DFT results

CsRbAgCl<sub>7</sub> [No. 119] by TM (remark: doubtful: the cell and its end members may not have kept one structure) => mixing energy relative to Cs<sub>2</sub>AgCl<sub>7</sub> and Rb<sub>2</sub>AgCl<sub>7</sub> in the I4/mmm structure 0.666 meV/atom